Computed values

## LaTaN2O (space group Fmmm), uniaxial strain ∥ [010]: +2%, transverse dimensions constant
PBE results
remark: doubtful
hole effective mass mh* harmonically averaged over directions: 2.183 mₑ

## Mg2GeSiN4 (space group Pc), +4.5% shear, axes [100] and [010]
GLLB-SC results
hole effective mass mh* harmonically averaged over directions: 1.980 mₑ